DFT results

C20H12F2N4O4 (C2/c), +1.5% biaxial strain parallel to (100); HSE06+D3(BJ); calculated band gap Eg: 2.5 eV
TiZrVTe6 (Cm), -0.8% biaxial strain parallel to (001); HSE06 hybrid DFT; calculated band gap Eg: 0.0 eV
ScGe3O6H3 (R3m), at 3 GPa; PBE0; calculated band gap Eg: 3.5 eV
Pb2SnTiO6 (Fm-3m); r2SCAN+rVV10; calculated band gap Eg: 3.1 eV
FePdS2 (P-6m2), at the lattice parameters of VPdS2; HSE06 hybrid DFT; calculated band gap Eg: 0.0 eV
Fe5Al (C2/m), ferromagnetic; DFT-LDA; calculated band gap Eg: 0.0 eV
Ta8BP3 (P422); SCAN; calculated band gap Eg: 0.0 eV
Sn5SSe3Te (I4mm), at 1.5 GPa; HSE06 hybrid DFT (remark: doubtful: the gap is so narrow that the bands may be crossed or inverted); calculated band gap Eg: 0.1 eV
La2GeBr2 (P-3m1); HSE06+D3; calculated band gap Eg: 0.7 eV
C2H2N2S2 (Pbca), at 1.5 GPa; GW (G0W0@r2SCAN); calculated band gap Eg: 4.8 eV
TaNb2Mo8 (C2/m), +1% biaxial strain parallel to (001); HISS+SOC; calculated band gap Eg: 0.0 eV
Zr3NbTi2Ge4 (Amm2); WC; calculated band gap Eg: 0.0 eV
Ir7Ge (Fm-3m); rVV10; calculated band gap Eg: 0.0 eV
MgLa2GeO6 (R-3); evGW0@PBEsol; calculated band gap Eg: 7.8 eV
SbNi2GaO6 (R3); evGW0@r2SCAN; calculated band gap Eg: 3.0 eV
NaBaCoH6 (F-43m); M05; calculated band gap Eg: 4.8 eV